Calculated properties

[r2SCAN] Ni4IrSn (space group C2/m): electrons per atom (filled shells, Sn 5p) = 3.0, band centre from the Fermi level (filled shells, Sn 5p) = -4.86 eV
[r2SCAN] Ac4O4(PO4)Cl (space group Pmn2_1): electrons per atom (filled shells, Ac 6d) = 1.1, band centre from the valence band top (filled shells, Ac 6d) = -1.79 eV, electrons per atom (filled shells, Ac 5f) = 0.4, band centre from the valence band top (filled shells, Ac 5f) = -1.30 eV, electrons per atom (filled shells, P 3p) = 1.1, band centre from the valence band top (filled shells, P 3p) = -5.12 eV
[r2SCAN+rVV10] BaZnBi2 (space group P4/nmm): electrons per atom (filled shells, Bi 6p) = 4.1, band centre from the Fermi level (filled shells, Bi 6p) = -2.16 eV
[r2SCAN+rVV10] C13H13ClN4O6 (space group P-1): electrons per atom (filled shells, C 2p) = 2.6, band centre from the valence band top (filled shells, C 2p) = -5.03 eV, electrons per atom (filled shells, H 1s) = 0.6, band centre from the valence band top (filled shells, H 1s) = -5.78 eV, electrons per atom (filled shells, O 2p) = 4.6, band centre from the valence band top (filled shells, O 2p) = -3.58 eV